DFT results

HSE06 on r2SCAN+rVV10 geometries run on an α-In2Se3-type monolayer of Al2SSe2 (S-Al-Se-Al-Se from the bottom), the polar form is the one with its fourfold metal below, in the reversed form with its fourfold metal above, on the polar form's lattice (remark: not checked against measurements) finished: total-energy difference E − E(polar) = 57.80 meV per 5-atom cell, V(top vacuum) − V(bottom vacuum) = 2.123 V